First-principles data

HfTi2VSi4 in Pmmm; WC; calculated electronic band gap 0.0 eV
ZrHfO4 in P-4m2, +2% biaxial strain in the (001) plane; GW (G0W0@PBEsol); calculated electronic band gap 5.5 eV
MgPbAl<sub>4</sub>O<sub>8</sub> in No. 216, on the lattice of MgCdAl4O8; PBE0@PBE; calculated electronic band gap 4.1 eV
2H-copper aluminum oxide in No. 194; r2SCANh; calculated electronic band gap 3.0 eV